Computed values

Cs<sub>3</sub>Bi<sub>2</sub>PuTe<sub>6</sub> (No. 12)
functional: r²SCAN+rVV10
ΔE to next VB (same spin): 0.07 eV
absolute energy difference between the majority- and minority-spin VBMs: 0.52 eV

Y₆AlBi₂ (P6̄2m)
functional: r²SCAN+rVV10
d(log moment)/d(log volume): 0.12
bulk modulus B: 59.6 GPa